Computed values

crystal, symmetry, theory, result
Ag1 Ba1 Er1 Te3, Cmcm, r2SCAN+rVV10 shifted to the HSE06 gap, refractive index at 589 nm (along a) 3.18; refractive index at 589 nm (along b) 3.17; refractive index at 589 nm (along c) 3.20
Al2 Ba1 Te4, P4/nbm, r2SCAN+rVV10, mean Bader charge (Ba) 1.45 e; mean Bader charge (Al) 2.00 e; mean Bader charge (Te) -1.36 e
Rb3ScCr2Se6, C2/m, r2SCAN+rVV10 shifted to the HSE06 gap, calculated onset above band gap 0.37 eV; onset of direct absorption at 10 per μm 2.30 eV; direct absorption at 589 nm 0.034 per μm; efficiency of an ideal solar cell 0.5 μm thick by direct absorption 15.4 %
F5 Sr1 Tl1, C2/c, HSE06 hybrid DFT, calculated band gap 5.15 eV